{"formula": "amorphous InGaZnO4", "case": "Ga atom (bonded to 4 O; 3.55 Å from the defect) at interstitial H (charge -1; as H on metal; nearest metals Zn at 1.7 Å, In at 1.9 Å, Zn at 2.4 Å, In at 3.1 Å and Ga at 3.5 Å)", "xc": "HSE06 on r2SCAN geometries", "remark": "such values missed their lab check; a learned potential made the glass; usually not the lowest form at this charge", "C_Q(⁷¹Ga) [MHz]": -13.8}